Simulation summary

- Cu substituting for Si at the Σ5 (310)[001] symmetric tilt grain boundary in diamond-cubic Si, substituting for Si 0.9 Å from the boundary plane, charge 0, one solute atom per 0.94 nm²: DFT-r2SCAN (remark: not checked against measurements) dopant or impurity segregation energy, bulk Si substitutional site as zero (negative if trapped) -0.46 eV